Simulation summary

compound	symmetry	case	theory	remark	result
L12 Ni3Mn	Pm-3m, No. 221	(111)-oriented surface, 6.1 Å thick film	DFT (PBEsol)	-	work function 4.96 eV
TaNb3N4	Pmm2	neutral N interstitial, 32-atom cell	DFT-LDA	-	largest shift of a host atom 0.676 Å
Al2GaP2As	Imm2, No. 44	(010)-oriented surface, 3.9 Å thick film	HSE06@PBE	-	calculated band gap 2.84 eV
ordered Sn0.5Ge0.5Se	P4/mmm, No. 123	-	hybrid DFT (HSE06)	doubtful: the step to a band edge, which was taken from another method's bands, may not hold here	calculated band gap 0.00 eV
TiSi3O8	P3m1, No. 156	-	optB88-vdW	doubtful	mean electron effective mass 4.39 electron masses
GeS	R3m, No. 160	two-dimensional structure, layer count 3	DFT-LDA	-	cleavage energy 1.25 J/m²
SnCu3	P63/mmc, No. 194	(0001)-oriented surface, 6.4 Å thick film	DFT (PBE)	doubtful: it includes the strain energy of another functional's geometry	surface energy 1.02 J/m²
beta-MgCl2	P-3m1, No. 164	two-dimensional structure, layer count 3	HSE06@PBE	-	ionization potential 9.05 eV